Calculated properties

Task: estimate the r²SCAN+U result for UNiBa2O6 in Fm-3m, no. 225.
Answer: mass density 7.61 g/cm3 and signed distance to the hull of all other phases (positive above) -11 meV per atom

Q: What does r²SCAN give for the (201) surface of PdSbTe in P213?
A: The E_vac − E_F is 4.72 eV.